DFT results

- α-cristobalite SiO2(101) with 2.4 OSiMe3 and 2.4 OH per nm², C atom (in a molecule with no bond to the surface; bonded to 3 H and S) of intact adsorbed MeSO3H, coverage 0.61 per nm²: r2SCAN ΔSCF on r2SCAN+rVV10 geometries (remark: its lab check passed, but had no case like this; one of several forms of this termination) EB(C 1s) (adsorbate-free surface E_vac = 0, calibrated to one experimental line) 290.90 eV
- β-Si3N4 (0001) facet functionalized with NH2 at 6.0/nm² and NH at 6.0/nm², C atom (in a molecule with no bond to the surface; bonded to N and 2 C; C-N 1.37 Å, C-C 1.40 to 1.41 Å) of intact adsorbed benzotriazole, adsorbate coverage of 0.67 per nm²: PBEsol ΔSCF on r2SCAN+rVV10 geometries (remark: its lab check passed, but had no case like this) EB(C 1s) (adsorbate-free surface E_vac = 0, calibrated to one experimental line) 289.68 eV